At the DFT (r2SCAN) level, Er5Si4 (space group Pnma) shows a mean Bader charge (Er) of 1.43 e and a mean Bader charge (Si) of -1.79 e.